Computed values

4H-SiC (P63mc), Be on Si's site next to Mg on Si's site, on the hexagonal site of Si and the hexagonal site of Si, net spin 2 μB at charge 0 and 1 μB at charge -1, in a metastable form at charge -1 by DFT-r2SCAN (remark: the spin is unsure; such values missed their lab check) => emission FWHM at 0 K for electron capture in charge state 0 0.30 eV